{"formula": "Ca₂RhO₃", "sg": "Immm", "xc": "DFT-r2SCAN", "small-sphere absorption in water over the 400–700 nm range [μm²/μm³]": 9.7, "small-sphere absorption in water over the 700–1350 nm range [μm²/μm³]": 22}
{"formula": "Ca₂Pd₄AgSn₃", "sg": "P4̄m2", "xc": "DFT-r2SCAN", "small-sphere absorption in water over the 400–700 nm range [μm²/μm³]": 34, "small-sphere absorption in water over the 700–1350 nm range [μm²/μm³]": 4.6}
{"formula": "La2Cu5Zn12", "sg": "R-3m", "xc": "DFT-r2SCAN", "small-sphere absorption in water over the 400–700 nm range [μm²/μm³]": 19, "small-sphere absorption in water over the 700–1350 nm range [μm²/μm³]": 3.7}
{"formula": "Au₆Zn₇", "sg": "R3̄m", "xc": "DFT-r2SCAN", "small-sphere absorption in water over the 400–700 nm range [μm²/μm³]": 10, "small-sphere absorption in water over the 700–1350 nm range [μm²/μm³]": 3.0}
{"formula": "Ba₄AgZn₃", "sg": "Pmm2", "xc": "DFT-r2SCAN", "small-sphere absorption in water over the 400–700 nm range [μm²/μm³]": 35, "small-sphere absorption in water over the 700–1350 nm range [μm²/μm³]": 6.3}
{"formula": "Mg₆PdAu", "sg": "I4/mmm", "xc": "DFT-r2SCAN", "small-sphere absorption in water over the 400–700 nm range [μm²/μm³]": 12, "small-sphere absorption in water over the 700–1350 nm range [μm²/μm³]": 2.5}
{"formula": "Ca₃Pd₄Ga₇", "sg": "C2/m", "xc": "DFT-r2SCAN", "small-sphere absorption in water over the 400–700 nm range [μm²/μm³]": 19, "small-sphere absorption in water over the 700–1350 nm range [μm²/μm³]": 4.2}
{"formula": "Zr3Rh2Sn3", "sg": "P-62m", "xc": "DFT-r2SCAN", "small-sphere absorption in water over the 400–700 nm range [μm²/μm³]": 12, "small-sphere absorption in water over the 700–1350 nm range [μm²/μm³]": 4.3}
{"formula": "LaMoRuP2", "sg": "I-4m2", "xc": "DFT-r2SCAN", "small-sphere absorption in water over the 400–700 nm range [μm²/μm³]": 15, "small-sphere absorption in water over the 700–1350 nm range [μm²/μm³]": 7.4}
{"formula": "BiNbSe", "sg": "C2/m", "xc": "DFT-r2SCAN", "small-sphere absorption in water over the 400–700 nm range [μm²/μm³]": 11, "small-sphere absorption in water over the 700–1350 nm range [μm²/μm³]": 5.2}
{"formula": "VFeNiGa", "sg": "I4̄m2", "xc": "DFT-r2SCAN", "small-sphere absorption in water over the 400–700 nm range [μm²/μm³]": 11, "small-sphere absorption in water over the 700–1350 nm range [μm²/μm³]": 3.9}
{"formula": "RaSrPdO2F2", "sg": "I4mm", "xc": "DFT-r2SCAN", "small-sphere absorption in water over the 400–700 nm range [μm²/μm³]": 6.5, "small-sphere absorption in water over the 700–1350 nm range [μm²/μm³]": 5.2}
{"formula": "VWRh₆", "sg": "P6̄m2", "xc": "DFT-r2SCAN", "small-sphere absorption in water over the 400–700 nm range [μm²/μm³]": 5.2, "small-sphere absorption in water over the 700–1350 nm range [μm²/μm³]": 2.3}
{"formula": "DyCuPb", "sg": "P6₃mc", "xc": "DFT-r2SCAN", "small-sphere absorption in water over the 400–700 nm range [μm²/μm³]": 13, "small-sphere absorption in water over the 700–1350 nm range [μm²/μm³]": 2.6}
{"formula": "Mn₅Si", "sg": "Cmmm", "xc": "DFT-r2SCAN", "small-sphere absorption in water over the 400–700 nm range [μm²/μm³]": 14, "small-sphere absorption in water over the 700–1350 nm range [μm²/μm³]": 5.3}
{"formula": "Rh₂SbTe₃", "sg": "Pm", "xc": "DFT-r2SCAN", "small-sphere absorption in water over the 400–700 nm range [μm²/μm³]": 8.8, "small-sphere absorption in water over the 700–1350 nm range [μm²/μm³]": 3.6}
{"formula": "PtSbS", "sg": "P2₁3", "xc": "DFT-r2SCAN", "small-sphere absorption in water over the 400–700 nm range [μm²/μm³]": 12, "small-sphere absorption in water over the 700–1350 nm range [μm²/μm³]": 9.4}
{"formula": "SrPd₄Bi₁₂", "sg": "Im3̄", "xc": "r2SCAN+rVV10", "small-sphere absorption in water over the 400–700 nm range [μm²/μm³]": 15, "small-sphere absorption in water over the 700–1350 nm range [μm²/μm³]": 3.8}
{"formula": "KSrReH9", "sg": "Pnma", "xc": "DFT-r2SCAN", "small-sphere absorption in water over the 400–700 nm range [μm²/μm³]": 17, "small-sphere absorption in water over the 700–1350 nm range [μm²/μm³]": 8.2}
{"formula": "Zr₅RuCu₄", "sg": "P4/mmm", "xc": "DFT-r2SCAN", "small-sphere absorption in water over the 400–700 nm range [μm²/μm³]": 18, "small-sphere absorption in water over the 700–1350 nm range [μm²/μm³]": 5.9}
{"formula": "Y₂SnN", "sg": "R3̄m", "xc": "DFT-r2SCAN", "small-sphere absorption in water over the 400–700 nm range [μm²/μm³]": 20, "small-sphere absorption in water over the 700–1350 nm range [μm²/μm³]": 5.9}
{"formula": "LaScGe₂", "sg": "Pnma", "xc": "DFT-r2SCAN", "small-sphere absorption in water over the 400–700 nm range [μm²/μm³]": 12, "small-sphere absorption in water over the 700–1350 nm range [μm²/μm³]": 6.2}
{"formula": "Ni₃Cu₂Ge₂", "sg": "R3̄m", "xc": "DFT-r2SCAN", "small-sphere absorption in water over the 400–700 nm range [μm²/μm³]": 20, "small-sphere absorption in water over the 700–1350 nm range [μm²/μm³]": 6.3}
{"formula": "HfRhIn₅", "sg": "P4/mmm", "xc": "DFT-r2SCAN", "small-sphere absorption in water over the 400–700 nm range [μm²/μm³]": 13, "small-sphere absorption in water over the 700–1350 nm range [μm²/μm³]": 5.5}
{"formula": "Sc₃Zr₅", "sg": "Cmmm", "xc": "DFT-r2SCAN", "small-sphere absorption in water over the 400–700 nm range [μm²/μm³]": 18, "small-sphere absorption in water over the 700–1350 nm range [μm²/μm³]": 4.9}
{"formula": "ordered VW₀.₇₅Mo₀.₂₅", "sg": "Pmmm", "xc": "DFT-r2SCAN", "small-sphere absorption in water over the 400–700 nm range [μm²/μm³]": 11, "small-sphere absorption in water over the 700–1350 nm range [μm²/μm³]": 4.6}
{"formula": "Y₃Bi₂As", "sg": "P3̄m1", "xc": "r2SCAN+rVV10", "small-sphere absorption in water over the 400–700 nm range [μm²/μm³]": 12, "small-sphere absorption in water over the 700–1350 nm range [μm²/μm³]": 4.7}
{"formula": "Pt₂NbGe", "sg": "Pmma", "xc": "DFT-r2SCAN", "small-sphere absorption in water over the 400–700 nm range [μm²/μm³]": 11, "small-sphere absorption in water over the 700–1350 nm range [μm²/μm³]": 4.0}
{"formula": "Pd₂CuGa₆", "sg": "P3̄m1", "xc": "DFT-r2SCAN", "small-sphere absorption in water over the 400–700 nm range [μm²/μm³]": 14, "small-sphere absorption in water over the 700–1350 nm range [μm²/μm³]": 2.4}
{"formula": "Ti₅Rh₆Pd", "sg": "Immm", "xc": "DFT-r2SCAN", "small-sphere absorption in water over the 400–700 nm range [μm²/μm³]": 8.0, "small-sphere absorption in water over the 700–1350 nm range [μm²/μm³]": 3.7}
{"formula": "NiPt₂Sn₄", "sg": "R3̄m", "xc": "DFT-r2SCAN", "small-sphere absorption in water over the 400–700 nm range [μm²/μm³]": 13, "small-sphere absorption in water over the 700–1350 nm range [μm²/μm³]": 5.2}
{"formula": "YScAu₄", "sg": "P4/mmm", "xc": "DFT-r2SCAN", "small-sphere absorption in water over the 400–700 nm range [μm²/μm³]": 16, "small-sphere absorption in water over the 700–1350 nm range [μm²/μm³]": 6.0}